DFT results

CHGNet 0.3.0 (machine-learned potential) predicts that ordered Sn0.5Ge0.5O2 (Cmmm) (biaxially strained by +3% in the (010) plane, cell otherwise fixed) (remark: without LO-TO splitting) has a top zone-centre optical mode of 673 1/cm.
SevenNet-0 (machine-learned potential) predicts that CaMgAsBr (Pmm2) has a lowest zone-centre optic mode frequency (negative when imaginary) of 43.95 1/cm.